HfTiNbAu (space group P4mm); DFT (r2SCAN); ρλ figure of merit for basal-plane transport: 7.433 10⁻¹⁶ Ω m²; product of resistivity and electron mean free path along the c direction: 12.17 10⁻¹⁶ Ω m²
BeZn3Se4 (space group P3m1, no. 156); DFT-PBEsol; volume per atom: 21.0 Å³ per atom
SiGeBi2Se6 (space group P31m, no. 157); rVV10; volume per atom: 28.6 Å³ per atom
ordered Zr0.5Ti0.5N (space group P-3m1, no. 164); DFT-PBEsol; 300 K lattice-scattering resistivity in the basal plane: 33.78 μΩ cm; phonon-induced electrical resistivity in the c direction at room temperature: 9.971 μΩ cm; e-ph coupling constant: 0.375; electron mean free path at room temperature: 7.673 nm
bromosilane (space group Cmc21, no. 36), at 3 GPa; DFT (LDA) (remark: doubtful: it relaxed to a cell whose proportions differ from the given one's by over 8%); calculated minimum direct band gap: 4.046 eV
K2LiSb (space group F-43m, no. 216); DFT-PBEsol; lowest optical-branch frequency at the BZ center (negative for an imaginary mode): 89.42 cm-1; birefringence (n_e − n_o): 0.000
Mg3CuGa2Al3 (space group P-62m); hybrid DFT (HSE06); ΔH_f: -0.16 eV/atom
NbTi2 (space group Fd-3m, no. 227), cell parameters taken from NbV2; DFT-PBEsol; electronic density of states near the Fermi level (within about 0.2 eV): 1.611 states/eV per atom; Drude plasma energy ħω_p averaged over directions: 3.490 eV; (ρλ)_avg over directions: 11.05 10⁻¹⁶ Ω m²
Al3BP3Sb (space group Amm2); HSEsol+SOC; calculated band gap: 1.20 eV
Sc2TiN3 (space group P-3m1), on the lattice of Sc2HfN3; hybrid DFT (HSE06); electronic density of states near the Fermi level (within about 0.2 eV): 0.193 states/eV per atom
Hf3S2SeTe3 (space group R3); rVV10; ΔH_f: -1.15 eV/atom
LaMn2Sb2 (space group P-3m1, no. 164); AM05+U; electronic density of states near the Fermi level (within about 0.2 eV): 0.615 states/eV per atom; highest spin moment of any atom: 3.533 Bohr magnetons
LuSeCl (space group F-43m, no. 216); DFT-PBEsol; ε(0): 18.7
sodium aluminum hydride (space group Cmcm, no. 63); hybrid DFT (HSE06) (remark: doubtful); orientationally averaged effective hole mass (harmonic average): 1.436 m₀
half-Heusler TiPtGe, +2% strain applied along the [001] axis; SOGGA11; lowest optical-branch frequency at the BZ center (negative for an imaginary mode): 190.4 cm-1
CSbO3 (space group R-3m, no. 166); r2SCAN+rVV10; ΔH_f: -1.23 eV/atom
cadmium telluride, (111)-plane biaxial strain: -2%; CHGNet 0.3.0+D3(BJ) (machine-learned potential); strain energy per atom: 0.370 meV/atom; average in-plane stress (tensile positive): -0.044 GPa
Zn2Hg3STe4 (space group Cm, no. 8); DFT-PBEsol; θ_D from elastic constants: 169.9 K
Cd2SnPbPSb3 (space group P1, no. 1); HSEsol+SOC; volume per atom: 31.8 Å³ per atom
MnCo (space group Pmma), at 2 GPa; PET-OMAD-S (machine-learned potential) (remark: without LO-TO splitting); highest-frequency Γ mode without LO–TO splitting: 309 cm-1
AgTlGeF6 (space group P312, no. 149), (0001)-plane biaxial strain: -1.5%; HSE06+BSE; binding energy of the lowest Q = 0 exciton: 2.331 eV; BSE refractive index at 589 nm: 1.656
Hf3Nb5Ru4 (space group I4/mmm), +2% uniaxial strain along [001]; DFT-PBEsol; volume per atom: 17.0 Å³ per atom
Zr2MnFeRu4 (space group I4/mmm, no. 139); DFT-PBEsol; ΔH_f: -0.18 eV/atom
TiPd5Zn (space group P4/mmm, no. 123); DFT (LDA); electronic density of states near the Fermi level (within about 0.2 eV): 0.728 states/eV per atom